H2Se adsorbed on bare Si(100), with buckled dimers (p(2×2)), coverage 0.85 per nm², reacted: split into SeH (on Si) and H (on Si), 1 Se-H bond opened by rev-vdW-DF2//r2SCAN+rVV10 (remark: the same calculation in r2SCAN+rVV10 missed its lab check) → reactive chemisorption energy, gas-phase reference (negative = exothermic) -2.28 eV
Zr(NMe2)4 adsorbed on α-quartz SiO2(0001) with 9.7 geminal silanols per nm², coverage 0.70 per nm², reacted: ZrC8H25N4 (with H from the surface, on O) by HSE06-D3//r2SCAN+rVV10 (remark: the same calculation in r2SCAN+rVV10 missed its lab check; other products may be lower) → reactive chemisorption energy, gas-phase reference (negative = exothermic) -2.05 eV
PCl3 adsorbed on bare anatase TiO2(101), coverage 0.86 per nm², reacted: split into PCl2 (on O and Ti) and Cl (on Ti), 1 P-Cl bond opened by RPBE-D3//r2SCAN+rVV10 (remark: not checked against measurements; other products may be lower) → reactive chemisorption energy, gas-phase reference (negative = exothermic) -1.38 eV
SiH₂Cl₂ adsorbed on the Ru(0001)(2×2)-O surface with O in hcp hollows at 1/4 ML, coverage 0.99 per nm², reacted: split into SiHCl (on O and Ru), H (on Ru) and Cl (on Ru), 1 Si-H and 1 Si-Cl bonds opened by vdW-DF2 (remark: not checked against measurements; other products may be lower) → reactive chemisorption energy, gas-phase reference (negative = exothermic) -1.17 eV
Hf(NMe2)4 adsorbed on Ge(100)-(2×1), with one OH and one H on each dimer, and every OH on the same side of the row, coverage 0.78 per nm², reacted: HfC8H26N4O (with H2O from the surface, on Ge and O) by rev-vdW-DF2//r2SCAN+rVV10 (remark: not checked against measurements; other products may be lower) → reactive chemisorption energy, gas-phase reference (negative = exothermic) -2.34 eV
InEt3 adsorbed on hydroxylated wurtzite ZnO(0001), with 5.6 bridging OH per nm², coverage 0.92 per nm², reacted: split into InC4H10 (on O) and C2H5 (on Zn), 1 In-C bond opened by ωB97M-V//r2SCAN+rVV10 (remark: not checked against measurements; the slab has an unscreened polarization field; other products may be lower) → reactive chemisorption energy, gas-phase reference (negative = exothermic) -2.35 eV
SF6 adsorbed on hydroxylated hexagonal La2O3(0001), with 10.0 OH per nm², coverage 0.83 per nm², reacted: split into SF4 (unbound) and 2 × F (on La), 2 S-F bonds opened by r2SCAN+rVV10 (remark: not checked against measurements; one of several forms of this termination; the surface is metastable, as it has a lower form; other products may be lower) → reactive chemisorption energy, gas-phase reference (negative = exothermic) -1.89 eV
AlMe3 adsorbed on GaN(0001), with three F for every four top Ga atoms, coverage 0.95 per nm², reacted: split into AlC2H6 (on F and Ga) and CH3 (on Ga), 1 Al-C bond opened by HSE06-D3//r2SCAN+rVV10 (remark: not checked against measurements; the slab has an unscreened polarization field; counts from the monomer, though the vapour can be largely dimers; other products may be lower) → reactive chemisorption energy, gas-phase reference (negative = exothermic) -4.88 eV